Crystal & Space group & System & Method & Result \\
\hline
LuYO3 & P63/mmc & - & an optimally tuned hybrid (PBE-based, with a spin-orbit correction) & excess of the minimum direct energy gap over E_g as predicted by the optimally tuned hybrid 0.00 eV \\
Mo3Si on Si(001) & - & - & r²SCAN & interfacial energy γ 1.53 J m-2 \\
YbSi2(10-11) [P6/mmm]/MgI2(0001) [P-3m1] interface, coincidence cell 2 & - & - & r²SCAN+rVV10 & d_min (film–substrate) 3.69 Å; interfacial dipole shift 0.441 eV \\
Cmc21 Bi2GeO5(100) on I41/amd TiO2(112) & - & - & r²SCAN+rVV10 with HSE06 band edges & E_v(film) - E_v(substrate) -0.168 eV; E_c(film) - E_c(substrate) -0.228 eV \\
Fm-3m Pt(100) on Fm-3m NaI(100) & - & - & r²SCAN+rVV10 & d_min (film–substrate) 2.68 Å; interfacial dipole shift 2.37 eV \\
Re2SiTa & No. 225 & partner: MgO(001) & r²SCAN & work of adhesion to MgO(001) (r2SCAN) 1.78 J m-2 \\
V5B6 & Cmmm & (131) surface & r²SCAN & E_vac − E_F 4.66 eV \\
B2 AlNi & No. 221 & - & r²SCAN+rVV10 & interfacial adhesion work W_adh with α-alumina (0001) (DFT, r²SCAN+rVV10) 2.06 J m-2; interfacial energy with sapphire(0001) (r2SCAN+rVV10) 2.48 J m-2; r2SCAN+rVV10 ratio of work of adhesion on sapphire(0001) to work of cohesion 0.43 \\